Crystal  Case  Functional  Remark  Maximum adsorption-induced C–C bond length change [Å]
CoCp(CO)2 adsorbed on hydroxylated hexagonal La2O3(0001), with 10.0 OH per nm²  intact molecule, surface coverage 0.83 nm^-2  r2SCAN+rVV10  one of several forms of this termination; the surface is metastable, as it has a lower form; a bond of the surface opens  -0.029